With DFT (PBEsol), we obtain for Mg<sub>2</sub>Zn<sub>4</sub>SeTe<sub>5</sub> (space group P3m1) a bulk modulus B<sub>0</sub> of 46 GPa.
Calculations on ScInO3 (space group P2/m) with MACE-MPA-0 (machine-learned potential) yield a bulk modulus B<sub>0</sub> of 50 GPa.
Calculations on the strontium silver antimonide Sr<sub>2</sub>AgSb (space group Fm-3m) with r2SCAN meta-GGA yield a bulk modulus B<sub>0</sub> of 37 GPa.
With DFT (PBEsol), we obtain for VCrIr6 (space group P4/mmm) a bulk modulus B<sub>0</sub> of 350 GPa.